## MoI4* dissociation to MoI3* + I* on the (110) face of Si-terminated Mo3Si carrying 7.4 CH3 per nm², cell cross-section 1.35 nm^2
optB88-vdW//rev-vdW-DF2 results
remark: the same calculation in rev-vdW-DF2 missed its lab check on clean surfaces' barriers; the layer has a lower arrangement that the search missed; the layer rearranges into a higher form than its reference, and a lower one may exist; only an estimate, as no saddle converged; it binds differently on the clean surface
E_TS(covered) − E_TS(clean), both relative to the gas phase: 3.68 eV

## V_O defect in the vicinity of the interface between a-Al2O3 and the (001) surface of SnO, 7.6 Å into the SnO from interface 1, total charge 0, reaction: the O vacancy + H2 → 2 H on its cations
r2SCAN+rVV10 results
remark: one path at one site in one model; not checked against measurements
E_IS relative to neutral site + H2(g): 1.11 eV
transition-state energy relative to the isolated neutral site and gas-phase H2: 1.36 eV
formation energy of the final state from the neutral site and gas-phase H2: 0.35 eV